DFT results

[transition-state theory on optB88-vdW//r²SCAN+rVV10] amorphous Al2O3 with 7.2 OH/nm², H2O adsorbed on a full inhibitor layer of aniline (bound by aniline + OH* → C6H6N* + H2O; 4.5 per nm²), 1.11 nm² cell (remark: r2SCAN+rVV10 missed its lab check on layers' densities and losses; one patch of a glass that a learned potential made; the slab has a lower form): Arrhenius desorption activation energy of the intact molecule at 250 °C = 0.81 eV, log10 k_des (k_des in s⁻¹) for desorption of the intact molecule at 150 °C = 7.3, log10 k_des (k_des in s⁻¹) for desorption of the intact molecule at 250 °C = 9.1, log10 k_des (k_des in s⁻¹) for desorption of the intact molecule at 350 °C = 10.4, log10 k_des (k_des in s⁻¹) for desorption of the intact molecule at 450 °C = 11.2
[transition-state theory on r²SCAN+rVV10] amorphous Si3N4 film surface with NH2 and NH site densities of 4.3 and 4.3 nm⁻², respectively, tricarbonyl(cycloheptatriene)molybdenum adsorbed on a full inhibitor layer of acetic acid (bound by AcOH + NH2* → C2H3O2* + NH3; 4.3 per nm²), 1.16 nm² cell (remark: not checked against measurements; one patch of a glass that a learned potential made; the slab has a lower form; with estimated vibrations): Arrhenius desorption activation energy of the intact molecule at 250 °C = 0.76 eV, log10 of the pre-exponential for desorption of the adsorbed molecule without reaction, in s⁻¹, at 250 °C = 17.9, log10 k_des (k_des in s⁻¹) for desorption of the intact molecule at 150 °C = 8.8, log10 k_des (k_des in s⁻¹) for desorption of the intact molecule at 250 °C = 10.6, log10 k_des (k_des in s⁻¹) for desorption of the intact molecule at 350 °C = 11.8
[transition-state theory on HSE06-D3(BJ)//r²SCAN+rVV10] amorphous SiO2 with 4.1 OH/nm², HfCl4 adsorbed on a full inhibitor layer of benzotriazole (bound by benzotriazole + OH* → C6H4N3* + H2O; 2.1 per nm²), 1.45 nm² cell (remark: not checked against measurements; one patch of a glass that a learned potential made; the slab has a lower form; with estimated vibrations): Arrhenius desorption activation energy of the intact molecule at 250 °C = 1.19 eV, log10 k_des (k_des in s⁻¹) for desorption of the intact molecule at 150 °C = 3.1, log10 k_des (k_des in s⁻¹) for desorption of the intact molecule at 250 °C = 5.9, log10 k_des (k_des in s⁻¹) for desorption of the intact molecule at 350 °C = 7.7
[transition-state theory on r²SCAN+rVV10] bare W(110), triethylaluminium adsorbed on a full inhibitor layer of (dimethylamino)trimethylsilane (bound by SiMe3(NMe2) → SiC5H14N* + ½ H2; 2.0 per nm²), less one molecule per cell,, 1.48 nm² cell (remark: not checked against measurements; with estimated vibrations): Arrhenius desorption activation energy of the intact molecule at 250 °C = 2.64 eV, log10 of the pre-exponential for desorption of the adsorbed molecule without reaction, in s⁻¹, at 250 °C = 20.4, log10 k_des (k_des in s⁻¹) for desorption of the intact molecule at 150 °C = -11.1, log10 k_des (k_des in s⁻¹) for desorption of the intact molecule at 250 °C = -5.0, log10 k_des (k_des in s⁻¹) for desorption of the intact molecule at 350 °C = -1.0
[transition-state theory on ωB97M-V//r²SCAN+rVV10] m-ZrO2(-111) hydroxylated with 4.5 bridging OH nm⁻², bis(cyclopentadienyl)dimethylhafnium adsorbed, 1.33 nm² cell (remark: not checked against measurements; includes a rearrangement of the surface): Arrhenius desorption activation energy of the intact molecule at 250 °C = 1.00 eV, log10 k_des (k_des in s⁻¹) for desorption of the intact molecule at 150 °C = 6.1, log10 k_des (k_des in s⁻¹) for desorption of the intact molecule at 250 °C = 8.4, log10 k_des (k_des in s⁻¹) for desorption of the intact molecule at 350 °C = 9.9, log10 k_des (k_des in s⁻¹) for desorption of the intact molecule at 450 °C = 11.0
[transition-state theory on optB88-vdW//r²SCAN+rVV10] amorphous TiO2 with 4.1 OH/nm², TiCl4 adsorbed on a full inhibitor layer of acetic acid (bound by AcOH + OH* → C2H3O2* + H2O; 4.1 per nm²), less one molecule per cell,, 1.46 nm² cell (remark: not checked against measurements; one patch of a glass that a learned potential made; with estimated vibrations): Arrhenius desorption activation energy of the intact molecule at 250 °C = 0.82 eV, log10 k_des (k_des in s⁻¹) for desorption of the intact molecule at 150 °C = 7.7, log10 k_des (k_des in s⁻¹) for desorption of the intact molecule at 250 °C = 9.6, log10 k_des (k_des in s⁻¹) for desorption of the intact molecule at 350 °C = 10.9
[transition-state theory on rev-vdW-DF2//r²SCAN+rVV10] bare TiN(100) surface, HfCl4 adsorbed on a full inhibitor layer of pyridine (bound by pyridine → C5H4N* + ½ H2; 4.5 per nm²), less one molecule per cell,, 1.78 nm² cell (remark: not checked against measurements; with estimated vibrations): Arrhenius desorption activation energy of the intact molecule at 250 °C = 0.67 eV, log10 k_des (k_des in s⁻¹) for desorption of the intact molecule at 150 °C = 10.0, log10 k_des (k_des in s⁻¹) for desorption of the intact molecule at 250 °C = 11.5, log10 k_des (k_des in s⁻¹) for desorption of the intact molecule at 350 °C = 12.5
[transition-state theory on optB88-vdW//r²SCAN+rVV10] clean (110) surface of molybdenum, Mo(C6H6)2 adsorbed on a full inhibitor layer of acetic acid (bound by AcOH → C2H3O* + O* + ½ H2; 3.9 per nm²), 1.54 nm² cell (remark: not checked against measurements; a structure isn't fully relaxed; with estimated vibrations): Arrhenius desorption activation energy of the intact molecule at 250 °C = 1.21 eV, log10 k_des (k_des in s⁻¹) for desorption of the intact molecule at 150 °C = 2.0, log10 k_des (k_des in s⁻¹) for desorption of the intact molecule at 250 °C = 4.8, log10 k_des (k_des in s⁻¹) for desorption of the intact molecule at 350 °C = 6.6
[transition-state theory on r²SCAN+rVV10] clean (0001) surface of ruthenium, tricarbonyl(trimethylenemethane)ruthenium adsorbed on a full inhibitor layer of 1,2,4-triazole (bound by triazole → C2H3N3*; 3.8 per nm²), less one molecule per cell,, 1.57 nm² cell (remark: not checked against measurements; it binds more strongly between the inhibitors; with estimated vibrations): Arrhenius desorption activation energy of the intact molecule at 250 °C = 0.74 eV, log10 of the pre-exponential for desorption of the adsorbed molecule without reaction, in s⁻¹, at 250 °C = 17.6, log10 k_des (k_des in s⁻¹) for desorption of the intact molecule at 150 °C = 8.7, log10 k_des (k_des in s⁻¹) for desorption of the intact molecule at 250 °C = 10.4, log10 k_des (k_des in s⁻¹) for desorption of the intact molecule at 350 °C = 11.5
[transition-state theory on r²SCAN+rVV10] bare Cu(111), RuO4 adsorbed on a full inhibitor layer of benzotriazole (bound by benzotriazole → C6H4N3* + ½ H2; 4.7 per nm²), less one molecule per cell,, 1.48 nm² cell (remark: not checked against measurements; it binds more strongly between the inhibitors; the adsorbed precursor is ionized, so this holds only at about one per cell; with estimated vibrations): Arrhenius desorption activation energy of the intact molecule at 250 °C = 0.66 eV, log10 of the pre-exponential for desorption of the adsorbed molecule without reaction, in s⁻¹, at 250 °C = 15.4, log10 k_des (k_des in s⁻¹) for desorption of the intact molecule at 150 °C = 7.5, log10 k_des (k_des in s⁻¹) for desorption of the intact molecule at 250 °C = 9.0, log10 k_des (k_des in s⁻¹) for desorption of the intact molecule at 350 °C = 10.0
[transition-state theory on rev-vdW-DF2//r²SCAN+rVV10] amorphous HfO2 with 6.7 OH/nm², tetrakis(dimethylamido)hafnium adsorbed, 1.19 nm² cell (remark: not checked against measurements; includes a rearrangement of the surface; one patch of a glass that a learned potential made): Arrhenius desorption activation energy of the intact molecule at 250 °C = 1.59 eV, log10 k_des (k_des in s⁻¹) for desorption of the intact molecule at 150 °C = 4.6, log10 k_des (k_des in s⁻¹) for desorption of the intact molecule at 250 °C = 8.3, log10 k_des (k_des in s⁻¹) for desorption of the intact molecule at 350 °C = 10.7, log10 k_des (k_des in s⁻¹) for desorption of the intact molecule at 450 °C = 12.5